DFT results

With r2SCAN ΔSCF on r2SCAN+rVV10 geometries, we obtain for a surface Hf atom (bonded to 4 O and 2 F, and to Cl of the adsorbate; 1.0 Å below the adsorbate-free surface's top heavy atom; Hf-O 1.93 to 2.24 Å, Hf-F 2.09 to 2.12 Å, Hf-adsorbate Cl 2.97 Å) beside intact adsorbed AlCl3 on fluorine-terminated m-HfO2(001) with a bridging F density of 7.6 nm⁻² (coverage 0.95 × 10¹⁴ cm⁻²) (remark: its lab check passed, but had no case like this; one of several forms of this termination; the surface is metastable, as it has a lower form; less sure for a transition metal in a compound) a XPS chemical shift of Hf 4f7/2 from the substrate component of 0.18 eV, a ΔBE_initial(Hf 4f7/2) vs. substrate peak of -0.07 eV and a relaxation contribution to the Hf 4f7/2 chemical shift with respect to the substrate peak of 0.25 eV.